DFT results

According to SevenNet-0 (machine-learned potential), Fe3Co3S8 (R-3m) (+3% biaxial strain in the (0001) plane, other dimensions held) has an energy relative to the unstrained cell of 20.81 meV/atom and a mean in-plane stress, positive in tension of 7.095 GPa. At the CHGNet 0.3.0 (machine-learned potential) level, RuTiO₄ (Cmmm) (+2.4% shear, axes [001] and [010]) shows an energy relative to the unstrained cell of 0.397 meV/atom and a shear stress of 0.932 GPa. At the optB88-vdW level, a sheet of HfZrSn2Se8 (+2.4% uniaxial strain along a shortest lattice vector, other dimensions held) shows an energy relative to the unstrained cell of 4.619 meV/atom and a uniaxial stress, positive in tension of 1.324 N/m. At the MACE-MPA-0 (machine-learned potential) level, ZnAu₇ (P2/m) (+1.5% strain applied along the [010] axis) shows an energy relative to the unstrained cell of 0.343 meV/atom and a uniaxial stress, positive in tension of 0.388 GPa. According to r²SCAN, ordered WS₁.₅Se₀.₅ (Cm) (-2% (100) biaxial strain) (remark: doubtful: it includes the strain energy of another functional's geometry) has an energy relative to the unstrained cell of 27.90 meV/atom. At the EAM (force field) level, Al₁₀WTa (P312) (+2.4% strain applied along the [112̄0] axis) shows an energy relative to the unstrained cell of 1.454 meV/atom and a uniaxial stress, positive in tension of 1.047 GPa. At the non-SCC DFTB (tight binding) level, SiO₂ (P6₂22) (uniaxially strained by +1.5% along [11̄00], zero transverse strain) shows an energy relative to the unstrained cell of 1.896 meV/atom and a uniaxial stress, positive in tension of 3.122 GPa. According to GGA-PBEsol, VInCd₂O₆ (C2/m) (-2% strain applied along the [001] axis) has an energy relative to the unstrained cell of 3.434 meV/atom and a uniaxial stress, positive in tension of -4.569 GPa. At the GGA-PBEsol level, luzonite-type In₀.₂₅Ga₀.₇₅As (-2.4% (001) biaxial strain) (remark: doubtful) shows an energy relative to the unstrained cell of 9.270 meV/atom. According to PET-MAD-S 1.6 (machine-learned potential), MoHfN₂ (P6̄m2) (+1% (0001) biaxial strain) has an energy relative to the unstrained cell of 3.584 meV/atom and a mean in-plane stress, positive in tension of 5.361 GPa. According to GGA-PBE, cubic SnSrO₃ (+2% strain applied along the [111] axis) has an energy relative to the unstrained cell of 3.259 meV/atom and a uniaxial stress, positive in tension of 3.907 GPa. According to SevenNet-l3i5 (machine-learned potential), Ti₃Mg₂O₈ (P6₃mc) (uniaxially strained by +1.5% along [0001], zero transverse strain) has an energy relative to the unstrained cell of 1.242 meV/atom and a uniaxial stress, positive in tension of 2.361 GPa. At the PET-OMat-S (machine-learned potential) level, GaIn₆P₅As₂ (I4mm) (+2.4% biaxial (001) strain at constant perpendicular cell length) shows an energy relative to the unstrained cell of 11.73 meV/atom and a mean in-plane stress, positive in tension of 3.361 GPa. According to PET-OMat-S (machine-learned potential), TiN (+0.75% (110) biaxial strain) has an energy relative to the unstrained cell of 1.740 meV/atom and a mean in-plane stress, positive in tension of 3.838 GPa. At the MACE-MPA-0 (machine-learned potential) level, Ni₃La₇ (P6₃mc) (-1% (101̄0) biaxial strain) shows an energy relative to the unstrained cell of 0.917 meV/atom and a mean in-plane stress, positive in tension of -0.519 GPa. According to GFN1-xTB (tight binding), GaN (-1% (0001) biaxial strain) has an energy relative to the unstrained cell of 1.773 meV/atom and a mean in-plane stress, positive in tension of -2.223 GPa. At the GFN1-xTB (tight binding) level, GeSi₂N₄ (P2₁/m) (-0.5% (100) biaxial strain) shows an energy relative to the unstrained cell of 0.588 meV/atom and a mean in-plane stress, positive in tension of -1.596 GPa. According to GGA-PBEsol, ordered Ge₀.₂₅Si₀.₇₅ (P3m1) (-2.4% (0001) biaxial strain) has an energy relative to the unstrained cell of 16.62 meV/atom and a mean in-plane stress, positive in tension of -5.592 GPa. According to GGA-PBE, GeO₂ (Cc) (+1.5% (001) biaxial strain) has an energy relative to the unstrained cell of 1.019 meV/atom and a mean in-plane stress, positive in tension of 0.910 GPa. At the DFT-LDA level, GeBr₄ (P4̄3m) (+1.5% (001) biaxial strain) shows an energy relative to the unstrained cell of 0.594 meV/atom and a mean in-plane stress, positive in tension of 0.196 GPa. According to SevenNet-l3i5 (machine-learned potential), WMoN2 (Pmm2) (+1.5% uniaxial strain along [010], other dimensions held) has an energy relative to the unstrained cell of 4.307 meV/atom and a uniaxial stress, positive in tension of 8.829 GPa. At the GGA-PBEsol level, Mg₂ScSe₃F (P6̄m2) (+3% biaxial (0001) strain at constant perpendicular cell length) shows an energy relative to the unstrained cell of 19.04 meV/atom and a mean in-plane stress, positive in tension of 5.386 GPa. According to PET-OMat-S (machine-learned potential), ordered Zr₁.₅Ti₁.₅Hg (R32) (+2% (101̄0) biaxial strain) has an energy relative to the unstrained cell of 9.327 meV/atom and a mean in-plane stress, positive in tension of 3.601 GPa. According to r2SCAN+D3(BJ), GaS (P6̄m2) (+3% biaxial (0001) strain at constant perpendicular cell length) has an energy relative to the unstrained cell of 17.49 meV/atom and a mean in-plane stress, positive in tension of 4.135 GPa.